First-principles data

formula & space group & system & functional & remark & result & experiment \\
\hline
free-standing α-Ga$_{2}$O$_{3}$(11$\bar{2}$0) thin film (corundum, R$\bar{3}$c, 10 cation layers) & - & indexed on a 5.0 × 5.0 × 13.4 Å cell, bare & LDA on r2SCAN+rVV10 geometries & not checked against measurements & surface energy γ (mean of both faces) 1.8 J m-2; energy relative to bulk β (C2/m) 206.3 meV per cation; parent-phase energy relative to β (C2/m) -6.1 meV per cation; vacuum-level difference ΔE$_{vac}$ between the two sides (absolute value) 0.00 eV & - \\
freestanding Hf$_{0.5}$Zr$_{0.5}$O$_{2}$ membrane with (110) faces and 8 cation layers, derived from the monoclinic P21/c polymorph & - & Hf and Zr in alternate planes, with 1 NH3 taken up on each face per 38 Å² cell & LDA on r2SCAN+rVV10 geometries & not checked against measurements & surface energy γ (mean of both faces, relative to the crystal and free NH3 at 0 K) 0.9 J m-2; relative energy ΔE taking the bulk m-phase (P21/c) and isolated NH$_{3}$ at 0 K as zero 261.8 meV per cation; parent bulk phase energy with the monoclinic (P21/c) bulk set to zero 0.3 meV per cation; E$_{ads}$ per NH$_{3}$ on the clean slab (negative if exothermic) -1.816 eV & - \\
unsupported 6-cation-layer ZrO$_{2}$ (100) slab cleaved from the centrosymmetric orthorhombic Pbcn phase & - & indexed on a 5.0 × 5.6 × 5.2 Å cell, with 1 × (O replaced by 2 F) on each face per 29 Å² cell & LDA on r2SCAN+rVV10 geometries & not checked against measurements; the Pbcn crystal isn't quite a minimum & surface energy γ (mean of both faces, relative to the crystal and free HF and H2O at 0 K) 0.4 J m-2; relative energy ΔE with the bulk m-phase (P21/c) and isolated HF and H$_{2}$O at 0 K as reference states 332.3 meV per cation; vacuum-level difference ΔE$_{vac}$ between the two sides (absolute value) 0.01 eV & - \\
(301)-oriented Ni surface & Fm$\bar{3}$m & unreconstructed, vicinal to (100) & DFT-PBEsol & not checked against measurements & surface energy γ 2.8 J m-2 & Ni (Fm-3m): mean surface energy 2.28 J/m² \\
a free-standing (110) film of 2 cation layers cut from α-PbO2-type (Pbcn) GeO2 & - & indexed on a 4.3 × 5.3 × 4.8 Å cell, bare & HSE06 on r2SCAN+rVV10 geometries & not checked against measurements & surface energy γ (mean of both faces) 1.2 J m-2; energy relative to bulk rutile (P42/mnm) 701.7 meV per cation; relative energy of the corresponding bulk phase (bulk rutile, P42/mnm, taken as zero) 114.9 meV per cation; vacuum-level difference ΔE$_{vac}$ between the two sides (absolute value) 0.00 eV & - \\
(6$\bar{1}$$\bar{5}$0)-oriented Co surface & P6$_{3}$/mmc & unreconstructed, terrace ending in a close pair of planes, vicinal to (10-10), lowest-energy edge termination in PBEsol, whose least coordinated atom is Co with 7 neighbours & DFT-PBEsol & not checked against measurements & surface energy γ 2.8 J m-2 & Co (Fm-3m): mean surface energy 1.95 J/m² (solid at melting point) \\
a free-standing (010) film of 6 cation layers cut from polar orthorhombic (Pca21) HfO2 & - & polar axis c, at -1.5% biaxial strain, bare & PBEsol on r2SCAN+rVV10 geometries & not checked against measurements; it may have no barrier to the lower form; only metastable & surface energy γ (mean of both faces, relative to the equally strained crystal) 2.1 J m-2; energy relative to the unstrained bulk monoclinic (P21/c) phase 625.7 meV per cation; vacuum-level difference ΔE$_{vac}$ between the two sides (absolute value) 0.00 eV & - \\
Ir & Fm$\bar{3}$m & (3 3 $\bar{1}$) surface plane, unreconstructed, vicinal to (110) & r2SCAN+rVV10 on rescaled PBEsol geometries & not checked against measurements & surface energy γ 3.3 J m-2 & - \\